| compound | space group | system | theory | result |
|---|---|---|---|---|
| Au2Ge2BiSb | Pm | -1% uniaxial strain along [001] | r2SCAN+SOC | density of states within about 0.2 eV of the Fermi level 0.428 states/eV per atom |
| B19 WIr | - | - | WC | density of states within about 0.2 eV of the Fermi level 0.615 states/eV per atom; mean Fermi velocity 5.844 10⁵ m/s |